Task: estimate the DD-PBE0 on HSE06 geometries result for Re_{Al} in α-aluminum oxide (charge +2, spin 1, about C1 symmetry, nucleus: Al with 6 O at 1.84 to 1.96 Å, 3.33 Å from the atom with the most spin, the lower in axial coupling's size of 2 such) (remark: the isotropic part lacks core polarization).
Answer: isotropic component of the aluminum-27 hyperfine interaction 6.57 MHz and b(²⁷Al) = (A_∥ − A_iso)/2 0.99 MHz

Task: estimate the PBEsol on HSE06 geometries result for Li_{Al} in 2H-aluminum nitride (charge -1, spin 1/2, about C3v symmetry, nucleus: Al with 4 N at 1.85 to 1.91 Å, 4.92 Å from the atom with the most spin, mean of 3 alike) (remark: the isotropic part lacks core polarization).
Answer: isotropic component of the aluminum-27 hyperfine interaction 1.27 MHz and b(²⁷Al) = (A_∥ − A_iso)/2 1.01 MHz